Simulation summary

compound  symmetry  functional  calculated density [g cm⁻³]  signed distance to the hull of all other phases (positive above) [meV atom⁻¹]  atomisation energy per atom [eV per atom]
Ga2 Hf1 O5  Pbam, #55  r2SCAN  7.97  139  5.87